Calculated properties

Crystal & Functional & Remark & Result \\
\hline
gaseous Cr(PF3)4 & PBE0-D3(BJ) & - & energy of the quintet relative to the singlet 8.0 kJ/mol; ΔEST (ET − ES) 26.9 kJ mol⁻¹ \\
gaseous [MoEt4]2 & r2SCAN-D4//PBE0-D3(BJ) & a ground state's spin is unsure & energy of the quintet relative to the singlet 0.2 kJ/mol \\
gaseous [NiBr2]2 & r2SCAN-D4//PBE0-D3(BJ) & a ground state's spin is unsure & energy of the quintet relative to the singlet 3.4 kJ/mol \\
gaseous RuCl4 & PW6B95-D3(BJ)//ωB97X-D3(BJ) & a ground state's spin is unsure & energy of the quintet relative to the singlet 20.9 kJ/mol; ΔEST (triplet minus singlet) 28.4 kJ mol⁻¹ \\
gaseous RuI4 & ωB97M(2)//PBE0-D3(BJ) & - & energy of the quintet relative to the singlet 59.0 kJ/mol; ΔEST (ET − ES) 41.1 kJ mol⁻¹ \\
gaseous RuBr4 & PBE0-D3(BJ) & - & energy of the quintet relative to the singlet 8.8 kJ/mol; ΔEST (ET − ES) 20.9 kJ mol⁻¹ \\
gaseous Cr(CO)4 & PBE0-D3(BJ) & - & energy of the quintet relative to the singlet 32.3 kJ/mol \\